Q: What does HSE06 (relaxed in HSE06) give for interstitial H in amorphous In-Zn oxide (In:Zn = 1:1) (mean over samples, Fermi level at the conduction band minimum, against ½H2) (remark: a learned potential made the glass; the activation energy is too high, to judge by measurements)?
A: The combined formation (lowest) and long-range migration energy, E_f + Eb, in the +1 charge state is -0.10 eV.

Task: estimate the HISS result for hydrogen interstitial defect in a-In-Ga-O, In/Ga = 2/1 (180-atom supercell, sample 3, EF at the CBM, referenced to ½H2) (remark: a learned potential made the glass; the activation energy is too high, to judge by measurements).
Answer: combined formation (lowest) and long-range migration energy, E_f + Eb, in the +1 charge state 0.39 eV

Q: What does DD-PBE0 give for V_O in a-In-Zn-O (In:Zn = 1:5) (150-atom supercell, sample 4, EF at the CBM, referenced to ½O2) (remark: a learned potential made the glass; not checked against measurements; the highest saddle's energy is only estimated)?
A: The combined formation (lowest) and long-range migration energy, E_f + Eb, in the +2 charge state is 3.57 eV.

Task: estimate the DD-PBE0 result for hydrogen interstitial defect in amorphous In-Ga-Zn oxide of metal composition In:Ga:Zn = 2:3:1 (sample-averaged, Fermi level at the conduction band minimum (n-type limit), ½H2 reference) (remark: a learned potential made the glass; the activation energy is too high, to judge by measurements).
Answer: combined formation (lowest) and long-range migration energy, E_f + Eb, in the +1 charge state 0.82 eV

Task: estimate the HSE06 (relaxed in HSE06) result for V_O in a-Ga-Zn-O (Ga:Zn = 1:1) (162-atom supercell, sample 5, EF at the CBM, referenced to ½O2) (remark: a learned potential made the glass; not checked against measurements; a lower path may be missing).
Answer: combined formation (lowest) and long-range migration energy, E_f + Eb, in the +2 charge state 5.05 eV

Q: What does HISS give for interstitial H in amorphous In-Zn oxide (In:Zn = 2:1) (mean over samples, Fermi level at the conduction band minimum, against ½H2) (remark: a learned potential made the glass; the activation energy is too high, to judge by measurements)?
A: The combined formation (lowest) and long-range migration energy, E_f + Eb, in the +1 charge state is 0.15 eV.

Task: estimate the HSE06 (relaxed in HSE06) result for oxygen vacancy in amorphous In–Ga–Zn–O (In:Ga:Zn = 1:3:6) (154-atom supercell, sample 4, EF at the CBM, referenced to ½O2) (remark: a learned potential made the glass; not checked against measurements; corrected for the glass's own relaxation).
Answer: combined formation (lowest) and long-range migration energy, E_f + Eb, in the +2 charge state 3.99 eV

Task: estimate the HSE06 result for V_O in a-Ga-Zn-O (Ga:Zn = 5:1) (174-atom supercell, sample 3, EF at the CBM, referenced to ½O2) (remark: a learned potential made the glass; not checked against measurements; corrected for the glass's own relaxation).
Answer: combined formation (lowest) and long-range migration energy, E_f + Eb, in the +2 charge state 4.70 eV

Q: What does DD-PBE0 give for oxygen vacancy in amorphous In–Ga–Zn–O (In:Ga:Zn = 4:2:3) (168-atom supercell, sample 6, EF at the CBM, referenced to ½O2) (remark: a learned potential made the glass; not checked against measurements; corrected for the glass's own relaxation)?
A: The combined formation (lowest) and long-range migration energy, E_f + Eb, in the +2 charge state is 3.97 eV.

Task: estimate the HSE06 (relaxed in HSE06) result for H_i in a-InGaZnO4 (quench rate 270 K/ps) (168-atom supercell, sample 4, EF at the CBM, referenced to ½H2) (remark: a learned potential made the glass; the activation energy is too high, to judge by measurements; the highest saddle's energy is only estimated).
Answer: combined formation (lowest) and long-range migration energy, E_f + Eb, in the +1 charge state 0.25 eV

Q: What does HSE06 (relaxed in HSE06) give for an O vacancy in amorphous In-Ga oxide (In:Ga = 1:1) (180-atom sample no. 7, Fermi level at the conduction band minimum, against ½O2) (remark: a learned potential made the glass; not checked against measurements; corrected for the glass's own relaxation)?
A: The combined formation (lowest) and long-range migration energy, E_f + Eb, in the +2 charge state is 3.36 eV.

Q: What does HISS give for an O vacancy in amorphous Ga-Zn oxide (Ga:Zn = 2:1) (mean over samples, Fermi level at the conduction band minimum, against ½O2) (remark: a learned potential made the glass; not checked against measurements)?
A: The combined formation (lowest) and long-range migration energy, E_f + Eb, in the +2 charge state is 6.18 eV.

Task: estimate the HSE06 result for V_O in a-In-Ga-O (In:Ga = 1:5) (180-atom supercell, sample 8, EF at the CBM, referenced to ½O2) (remark: a learned potential made the glass; not checked against measurements).
Answer: combined formation (lowest) and long-range migration energy, E_f + Eb, in the +2 charge state 4.17 eV

Task: estimate the HSE06 result for hydrogen interstitial defect in amorphous In-Ga-Zn oxide of metal composition In:Ga:Zn = 1:2:1 (171-atom supercell, sample 6, EF at the CBM, referenced to ½H2) (remark: a learned potential made the glass; the activation energy is too high, to judge by measurements).
Answer: combined formation (lowest) and long-range migration energy, E_f + Eb, in the +1 charge state 0.51 eV

Q: What does r2SCAN give for an O vacancy in amorphous In-Ga-Zn oxide (In:Ga:Zn = 4:1:1) (mean over samples, Fermi level at the conduction band minimum, against ½O2) (remark: a learned potential made the glass; not checked against measurements)?
A: The combined formation (lowest) and long-range migration energy, E_f + Eb, in the +2 charge state is 2.72 eV.

Q: What does r2SCAN give for hydrogen interstitial defect in amorphous In-Ga-Zn oxide of metal composition In:Ga:Zn = 5:1:6 (162-atom supercell, sample 7, EF at the CBM, referenced to ½H2) (remark: a learned potential made the glass; the activation energy is too high, to judge by measurements)?
A: The combined formation (lowest) and long-range migration energy, E_f + Eb, in the +1 charge state is -0.32 eV.

Q: What does HSE06 (relaxed in HSE06) give for hydrogen interstitial defect in amorphous In-Ga-Zn oxide of metal composition In:Ga:Zn = 1:1:4 (156-atom supercell, sample 3, EF at the CBM, referenced to ½H2) (remark: a learned potential made the glass; the activation energy is too high, to judge by measurements)?
A: The combined formation (lowest) and long-range migration energy, E_f + Eb, in the +1 charge state is 0.31 eV.

Q: What does HSE06 (relaxed in HSE06) give for hydrogen interstitial defect in amorphous In-Ga-Zn oxide of metal composition In:Ga:Zn = 1:4:1 (174-atom supercell, sample 1, EF at the CBM, referenced to ½H2) (remark: a learned potential made the glass; the activation energy is too high, to judge by measurements)?
A: The combined formation (lowest) and long-range migration energy, E_f + Eb, in the +1 charge state is 0.76 eV.

Task: estimate the HSE06 (relaxed in HSE06) result for oxygen vacancy in amorphous In–Ga–Zn–O (In:Ga:Zn = 10:1:1) (177-atom supercell, sample 4, EF at the CBM, referenced to ½O2) (remark: a learned potential made the glass; not checked against measurements; the highest saddle's energy is only estimated; a lower path may be missing).
Answer: combined formation (lowest) and long-range migration energy, E_f + Eb, in the +2 charge state 2.43 eV

Q: What does r2SCAN give for oxygen vacancy in amorphous In–Ga–Zn–O (In:Ga:Zn = 1:3:2) (168-atom supercell, sample 8, EF at the CBM, referenced to ½O2) (remark: a learned potential made the glass; not checked against measurements)?
A: The combined formation (lowest) and long-range migration energy, E_f + Eb, in the +2 charge state is 4.04 eV.

Task: estimate the HSE06 result for O vacancy in a-In2O3 (sample-averaged, Fermi level at the conduction band minimum (n-type limit), ½O2 reference) (remark: a learned potential made the glass; not checked against measurements).
Answer: combined formation (lowest) and long-range migration energy, E_f + Eb, in the +2 charge state 2.18 eV

Task: estimate the HSE06 (relaxed in HSE06) result for an O vacancy in amorphous In-Ga oxide (In:Ga = 1:2) (180-atom sample no. 4, Fermi level at the conduction band minimum, against ½O2) (remark: a learned potential made the glass; not checked against measurements; corrected for the glass's own relaxation).
Answer: combined formation (lowest) and long-range migration energy, E_f + Eb, in the +2 charge state 3.77 eV

Q: What does DD-PBE0 give for oxygen vacancy in amorphous In–Ga–Zn–O (In:Ga:Zn = 5:1:3) (168-atom supercell, sample 1, EF at the CBM, referenced to ½O2) (remark: a learned potential made the glass; not checked against measurements; a lower path may be missing)?
A: The combined formation (lowest) and long-range migration energy, E_f + Eb, in the +2 charge state is 3.29 eV.

Q: What does HISS give for hydrogen interstitial defect in a-In-Zn-O, In/Zn = 1/2 (156-atom supercell, sample 6, EF at the CBM, referenced to ½H2) (remark: a learned potential made the glass; the activation energy is too high, to judge by measurements; the highest saddle's energy is only estimated)?
A: The combined formation (lowest) and long-range migration energy, E_f + Eb, in the +1 charge state is 0.52 eV.

Q: What does r2SCAN give for V_O in a-In-Zn-O (In:Zn = 5:1) (sample-averaged, Fermi level at the conduction band minimum (n-type limit), ½O2 reference) (remark: a learned potential made the glass; not checked against measurements)?
A: The combined formation (lowest) and long-range migration energy, E_f + Eb, in the +2 charge state is 2.15 eV.

Task: estimate the HSE06 (relaxed in HSE06) result for hydrogen interstitial defect in amorphous In-Ga-Zn oxide of metal composition In:Ga:Zn = 2:1:2 (161-atom supercell, sample 3, EF at the CBM, referenced to ½H2) (remark: a learned potential made the glass; the activation energy is too high, to judge by measurements).
Answer: combined formation (lowest) and long-range migration energy, E_f + Eb, in the +1 charge state 0.04 eV

Task: estimate the HISS result for hydrogen interstitial defect in amorphous In-Ga-Zn oxide of metal composition In:Ga:Zn = 2:1:1 (171-atom supercell, sample 2, EF at the CBM, referenced to ½H2) (remark: a learned potential made the glass; the activation energy is too high, to judge by measurements).
Answer: combined formation (lowest) and long-range migration energy, E_f + Eb, in the +1 charge state 0.49 eV

Task: estimate the HSE06 (relaxed in HSE06) result for hydrogen interstitial defect in a-In-Zn-O, In/Zn = 1/3 (sample-averaged, Fermi level at the conduction band minimum (n-type limit), ½H2 reference) (remark: a learned potential made the glass; the activation energy is too high, to judge by measurements).
Answer: combined formation (lowest) and long-range migration energy, E_f + Eb, in the +1 charge state 0.07 eV

Task: estimate the HISS result for an O vacancy in amorphous In-Ga-Zn oxide (In:Ga:Zn = 1:1:2) (162-atom sample no. 6, Fermi level at the conduction band minimum, against ½O2) (remark: a learned potential made the glass; not checked against measurements).
Answer: combined formation (lowest) and long-range migration energy, E_f + Eb, in the +2 charge state 4.75 eV